First-principles data

We ran r2SCAN on HSE06 geometries on the N_{P}–O_{P} center in zinc-blende indium phosphide (charge 0, spin 1/2, about Cs symmetry, nucleus: In with 1 N at 2.23 Å and 3 P at 2.58 to 2.59 Å, 3.72 Å from the atom with the most spin) (remark: the isotropic part lacks core polarization; in a test radical the isotropic part was over 25% off the all-electron value) and found that its Fermi contact hyperfine parameter a of ¹¹⁵In is 188 MHz and its axial hyperfine parameter b for indium-115 (with A∥ = a + 2b) is 8.19 MHz.
We ran PBEsol on HSE06 geometries on Pd on In's site in bixbyite In2O3 (Ia-3) (charge 0, spin 1/2, on the In site with 6 O at a mean 2.18 Å, about Ci symmetry, nucleus: In with 6 O at 2.12 to 2.23 Å, 3.81 Å from the atom with the most spin, mean of 2 alike) (remark: the isotropic part lacks core polarization) and found that its Fermi contact hyperfine parameter a of ¹¹⁵In is 20.6 MHz and its axial hyperfine parameter b for indium-115 (with A∥ = a + 2b) is 0.49 MHz.